Computed values

According to r²SCAN, Ag2Au2Ga (P4/mbm, no. 127) (-1% uniaxial deformation along [110]) has a strain averaged over the two transverse directions of 0.464 %.
At the GGA-PBEsol level, Al3CoNi2Ru2 (R3m, no. 160) (+2% uniaxial deformation along [1-100]) shows a strain averaged over the two transverse directions of -0.634 %.
According to GGA-PBEsol, Fe7Sn (I4/mmm, no. 139) (-3% uniaxial deformation along [001]) has a strain averaged over the two transverse directions of 1.260 %.
According to r²SCAN, Co2NiSi5Ti (P3m1, no. 156) (+1.6% uniaxial deformation along [11-20]) has a strain averaged over the two transverse directions of -0.466 %.